According to DFT-r2SCAN, Cs2ZrO3 (space group Cmcm, No. 63) has a frequency of the most intense IR-active phonon of 356 cm⁻¹, an integrated intensity of the strongest infrared absorption band of 1473 km/mol, a total infrared absorption intensity of 3656 km/mol and a max. polar LO freq. of 725 cm⁻¹. According to r2SCAN+U and HSE06, Ba2CrO3F (space group P4/nmm, No. 129) has a frequency of the most intense IR-active phonon of 363 cm⁻¹, an integrated intensity of the strongest infrared absorption band of 2009 km/mol, a total infrared absorption intensity of 4657 km/mol and a max. polar LO freq. of 643 cm⁻¹.